Computed values

According to r2SCAN+rVV10, the band of the bend of CH bonded to two C and Hf (the 2nd highest in wavenumber of 6 such; one mode per cell) at the reacting site after the step HfCp(NMe2)3 → Hf(C5H5)(NMe2)2* + NMe2* on pristine Si(100) in the p(2×2) asymmetric-dimer structure (1.2 nm² cell) (remark: not checked against measurements; the product may have lower forms) has an infrared intensity (per cell, field normal to the surface) of 0.0 km/mol. At the r2SCAN+rVV10 level, the band of the Hf-O stretch of OH bonded to Hf (mixed with the antisymmetric Hf-O stretch of O bonded to two Hf; one mode per cell) at the reacting site after the step Hf-O-H* + HfCl4 → Hf-O-HfCl3* + HCl (earlier: HfCl4 binds at O-H and loses Cl as HCl, then H2O replaces the grafted group's Cl with OH, releasing HCl (three times)) on hydroxylated (101) face of α-cristobalite SiO₂ with 4.9 OH nm⁻² present as single silanols (1.6 nm² cell) (remark: not checked against measurements; the product may have lower forms; less sure, as it couples to atoms that were held) shows an infrared intensity (per cell, field normal to the surface) of 3.6 km/mol. According to r2SCAN+rVV10, the band of the twist of NH2 bonded to Hf and Si (mixed with the rock of NH2 bonded to Hf and Si; the lower in wavenumber of 2 such; one mode per cell) at the reacting site after the step N-HfCl2(NH2)* + NH3 → N-HfCl(NH2)2* + HCl (earlier: HfCl4 binds at N-H and loses Cl as HCl, then NH3 replaces the grafted group's Cl with NH2, releasing HCl) on (0001) surface of β-Si₃N₄ bearing 6.0 NH₂ and 6.0 NH per square nanometer (1.5 nm² cell) (remark: not checked against measurements; the product may have lower forms) has an infrared intensity (per cell, field normal to the surface) of 0.0 km/mol. At the PBEsol level, the band of the torsion of CH3 bonded to three Ru (2 modes per cell) at the reacting site before the step AlMe2* → AlMe* + Me* (earlier: AlMe3 monomer dissociates at its bond to Me) on bare ruthenium (0001) substrate (1.0 nm² cell) (remark: not checked against measurements; one Me had left the Al atom beforehand, which the equation doesn't show; other bonds also changed, which the equation doesn't show) shows an infrared intensity (per cell, field normal to the surface) of 0.0 km/mol.